compound, case, theory, remark, average reaction energy from zero to this coverage [eV]
"O/Cl-Ge(111) (one Cl atop every surface Ge, 2.4 O per nm²)", "reaction H2O(g) → O(surface) + H2(g), 1.25 nm² slab cell", r2SCAN+rVV10, "this method missed its lab check on metals; a rebuilt layer, which a real surface needn't reach", 0.51